Calculated properties

AgHg2InS4 (010) in #8 (4.1 Å thick film) was studied in PET-MAD-S 1.6+D3(BJ) (machine-learned potential), where its surface energy equals 0.35 J/m^2.
CoGa2Al6 (001) in #71 (12.4 Å thick film) was studied in LDA (remark: doubtful: it includes the strain energy of another functional's geometry), where its surface energy equals 1.07 J/m^2.
The (010) surface of Sr3Pd2Sn3 in C2/m (9.3 Å film) was studied in HSE06 (remark: doubtful: it includes the strain energy of another functional's geometry), where its surface energy equals 0.95 J/m^2.
Within BLYP+D3, HgZnSe2 (100) in #33 (3.6 Å thick film) (remark: doubtful: it includes the strain energy of another functional's geometry) is found to have a surface energy of 0.47 J/m^2.
Within HISS+SOC, Be4CdTe5 (100) in #119 (8.1 Å thick film) (remark: doubtful: it includes the strain energy of another functional's geometry) is found to have a surface energy of 0.37 J/m^2.
Within PBEsol, Ca2MgRh3 (10-10) in #194 (14.2 Å thick film) is found to have a surface energy of 1.34 J/m^2.
The (100) surface of KAuO2 in Cmcm (4.3 Å film) was studied in PBEsol, where its surface energy equals 0.17 J/m^2.
Within r2SCAN, Ca4ZrPd5 (101) in #123 (10.1 Å thick film) is found to have a surface energy of 1.30 J/m^2.